Within DFT (PBEsol), AgMnO₂ in #12 (-2% biaxial strain in the (100) plane) (remark: not the ground state) is found to have a density of states within about 0.2 eV of the Fermi level of 0.135 states/eV per atom, a spin polarisation near the Fermi level of 19.80 %, a largest spin moment on one atom of 3.283 μB, an energy relative to the unstrained cell of 5.895 meV/atom and a mean in-plane stress, positive in tension of -3.973 GPa. Ta₂CrMn₃ in #166 was studied in SevenNet-0 (machine-learned potential), where its elastic constant C44 equals 23.00 GPa, its Poisson's ratio (Hill average) equals 0.424, its longitudinal speed of sound in a polycrystal equals 4.464 km/s, its transverse speed of sound in a polycrystal equals 1.618 km/s and its elastic Debye temperature equals 230.0 K. Dy2CuAu in Fm-3m was studied in hybrid DFT (HSE06), where its density of states within about 0.2 eV of the Fermi level equals 2.936 states/eV per atom, its spin polarisation near the Fermi level equals -86.42 %, its shear modulus (Hill average) equals 43.00 GPa, its Young's modulus (Hill average) equals 109.1 GPa, its elastic constant C11 equals 137.0 GPa and its elastic constant C12 equals 49.53 GPa. Within DFT (PBEsol), MgCdHgS₃ in #44 (remark: without LO-TO splitting) is found to have a top optical phonon of 345 cm⁻¹. Within PET-OMAD-S+D3(BJ) (machine-learned potential), wurtzite beryllium oxide (remark: without LO-TO splitting) is found to have a top optical phonon of 876 cm⁻¹. As measured, BeO (P63mc) has a highest zone-centre phonon of 1097 cm⁻¹ (bromellite, Raman). Within PET-OMat-S (machine-learned potential), Sc₂AuAg₃ in #99 is found to have an energy of formation of -0.46 eV per atom. barium azide in #70 (on the lattice of CaN6) was studied in DFT (PBEsol), where its theoretical band gap equals 3.62 eV. MgAu₂Al in #123 was studied in hybrid DFT (HSE06) (remark: without LO-TO splitting), where its top optical phonon equals 270 cm⁻¹. Cd₂HgSSe₂ in #156 was studied in r²SCAN+SOC, where its hole mass (harmonic mean over directions) equals 0.104 m_e. TiPtHg in #129 was studied in DFT (PBEsol), where its volume equals 17.3 Å³ per atom. Within DFT (r2SCAN), TiRuAl₂ in #216 (at 12 GPa) is found to have a lattice constant a of 5.995 Å, a density of 6.253 g/cm³, a mean distance to the nearest neighbour of 2.596 Å, a shortest distance from Ru to its first shell of neighbours of 2.596 Å, a longest distance from Ru to its first shell of neighbours of 2.596 Å and a change in volume of -5.866 %. Within PET-OMat-S (machine-learned potential), B₃N₂P in #119 is found to have a shear modulus (Hill average) of 206.6 GPa, a Young's modulus (Hill average) of 487.9 GPa, an elastic constant C11 of 509.2 GPa, an elastic constant C12 of 68.99 GPa, an elastic constant C13 of 155.1 GPa and an elastic constant C33 of 529.7 GPa. NaLiAu₂F₈ in #12 (+1.2% biaxial strain in the (001) plane) was studied in DFT (r2SCAN), where its energy relative to the unstrained cell equals 0.940 meV/atom and its mean in-plane stress, positive in tension equals 0.848 GPa. NiAlSb in #216 was studied in DFT (PBEsol) (remark: without LO-TO splitting), where its top optical phonon equals 243 cm⁻¹. Within hybrid DFT (HSE06), HfNb₃CN₃ in #221 (remark: without LO-TO splitting) is found to have a top optical phonon of 575 cm⁻¹. Within hybrid DFT (HSE06), cubic CaSiO3 perovskite in Pm-3m (+2% uniaxial strain along [001], other dimensions held) is found to have a lowest optical phonon at the zone centre (negative if imaginary) of 205.6 cm⁻¹. Ga₃AlP₂Sb₂ in #35 (+1.5% uniaxial strain along [001]) was studied in SevenNet-0 (machine-learned potential) (remark: without LO-TO splitting), where its top optical phonon equals 366 cm⁻¹. Within DFT (r2SCAN), CuHg₂AlTe₄ in #82 is found to have a lowest optical phonon at the zone centre (negative if imaginary) of 27.98 cm⁻¹ and a lattice thermal conductivity across the c axis at 300 K of 1.327 W/(m K). GaAlS3 in R32 was studied in DFT (PBEsol) (remark: without LO-TO splitting), where its top optical phonon equals 395 cm⁻¹. LiScPtSn in F-43m (+1% biaxial strain in the (001) plane) was studied in TPSS, where its energy relative to the unstrained cell equals 1.308 meV/atom and its mean in-plane stress, positive in tension equals 1.396 GPa. Within AM05, CaGeTe₂ in #1 is found to have a theoretical band gap of 0.93 eV. Hf2SnS4Te2 in Cm was studied in HSE06+D3(BJ), where its theoretical band gap equals 0.00 eV. Within DFT (r2SCAN), LaCo₂B₂ in #139 (-3% biaxial strain in the (001) plane) is found to have a resistivity times mean free path, ρλ (along c) of 12.09 10⁻¹⁶ Ω m², an energy relative to the unstrained cell of 24.50 meV/atom and a mean in-plane stress, positive in tension of -9.612 GPa. Within HISS, TaSn in #139 (on the lattice of VSn) is found to have a density of states within about 0.2 eV of the Fermi level of 0.609 states/eV per atom and a mean Fermi velocity of 4.883 10⁵ m/s.